Simulation summary

Rh1 Zn1 Zr4 [#97] | r²SCAN | nearest neighbours (Rh–Zn) 2.65 Å | nearest neighbours (Zr–Rh) 2.84 Å
Al2 Hf1 Sc9 [#123] | r²SCAN | elastic constant (C11) 91.8 GPa | elastic constant (C12) 52.2 GPa | elastic constant (C13) 49.5 GPa | elastic constant (C33) 101 GPa | elastic constant (C44) 55.8 GPa | elastic constant (C66) 53.5 GPa
Co1 Fe4 Hf5 [#123] | r²SCAN | states at Fermi level with spin-orbit coupling 0.38 per eV per atom | cohesive energy with spin-orbit coupling 5.51 eV/atom
N3 Na4 Re1 [#9] | HSE06 | calculated band gap 3.7 eV
Ga12 Ho4 Ni1 [#229] | r²SCAN | bulk modulus 88 GPa
Ir1 La2 Zn5 [#63] | r²SCAN | energy of formation -0.4 eV/atom
C18H20MnN4O8 [#2] | r2SCAN+rVV10 | mean Bader charge (N) -1.43 e | mean Bader charge (H) 0.21 e | mean Bader charge (Mn) 1.61 e | mean Bader charge (C) 0.56 e | mean Bader charge (O) -1.27 e
Cr1 S4 V1 [#187] | r2SCAN+rVV10 | magnetisation 0.11 T
Cu1 Te3 Th1 Tl1 [#63] | r2SCAN+rVV10 shifted to the HSE06 gap | refractive index at 589 nm (along a) 3.87 | refractive index at 589 nm (along b) 3.57 | refractive index at 589 nm (along c) 3.80
Ge2 Ni1 Zr2 [#12] | r²SCAN | mean Bader charge (Zr) 1.44 e | mean Bader charge (Ni) -0.71 e | mean Bader charge (Ge) -1.08 e
NbMnGe [P-62m] | r²SCAN | interband ε2 (3 eV) 15 | interband ε2 (5 eV) 9.6
Cl6 K1 Rb2 V1 [#12] | r2SCAN+U+rVV10 | electron density of states mass 5.5 m_e | effective density of conduction states at 300 K 3.3e+20 per cm³ | distance to the next conduction band of its spin 1.43 eV | distance to the conduction bottom of the other spin 1.18 eV | hole mass 9.6 m_e | hole density of states mass 8.0 m_e
C5H12AlN [P21/c] | r2SCAN+rVV10 | quadrupole coupling size (Al) 13.4 MHz | highest NQR line (Al) 3.61 MHz
C16H11CdIN2O [#2] | r2SCAN+rVV10 shifted to the HSE06 gap | refractive index at long wavelengths 1.99 | electronic permittivity 3.96 | refractive index at 589 nm 2.21 | birefringence at long wavelengths 0.645 | birefringence at 589 nm 1.011 | onset of direct absorption at 1 per μm 2.43 eV
rhombohedral gadolinium oxide fluoride | r2SCAN shifted to the HSE06 gap | refractive index at long wavelengths 1.82 | electronic permittivity 3.30 | refractive index at 589 nm 1.84 | birefringence at long wavelengths 0.023 | birefringence at 589 nm 0.025 | Abbe number 57; vs lab value: GdOF (phase not stated): refractive index 1.8 (at 589 nm)
Ba2 Cu1 Hg1 O5 Tl1 [#107] | r²SCAN | energy of formation -1.6 eV/atom
C1 Hf4 K1 N4 [#166] | r²SCAN | volume 13 Å³/atom
Ho3 O7 Ta1 [#20] | r²SCAN | mean Bader basin volume (Ho) 13.1 Å³ | mean Bader basin volume (Ta) 8.9 Å³ | mean Bader basin volume (O) 13.7 Å³
Cr1 Mn2 S6 [#12] | r2SCAN+rVV10 | mean Bader charge (Mn) 1.33 e | mean Bader charge (Cr) 1.39 e | mean Bader charge (S) -0.67 e
ordered Zr1.5Ti0.5Bi [#71] | r²SCAN | net moment 0.0 μB/atom
Hf2ZrNbN [P4/mmm] | r²SCAN | energy of formation -0.8 eV/atom
Ga1 Mg2 O6 Pt1 [#146] | r²SCAN | nearest neighbours (Ga–O) 1.93 Å | nearest neighbours (Pt–O) 1.98 Å | nearest neighbours (Mg–O) 2.01 Å
La3BiS6 [Cmc21] | r2SCAN+rVV10 | hole mass (along c) 2.3 m_e | hole mass (along b) 3.4 m_e | hole mass (along a) 5.4 m_e
F11 O1 V3 [#1] | r2SCAN+U+rVV10 | net moment 0.1 μB/atom